Computed values

Compound & Functional & Remark & Shortest Zn-Mo distance (adsorbate Zn, surface Mo) [Å] & Shortest C-Mo distance (adsorbate C, surface Mo) [Å] & Shortest H-Mo distance (adsorbate H, surface Mo) [Å] & r_max(Zn–C), adsorbate-internal bonds [Å] & Intra-adsorbate C–C bond length [Å] \\
\hline
Zn(C2H5)2 adsorbed on Mo(110) & rev-vdW-DF2 & some starts fell apart, so it may be short-lived & 2.62 & 2.32 & 2.13 & 2.41 & 1.53 \\